{"formula": "SrCu9Au4", "sg": "I4/mcm", "xc": "DFT-PBEsol", "room-temperature resistivity [uOhm cm]": 8.2}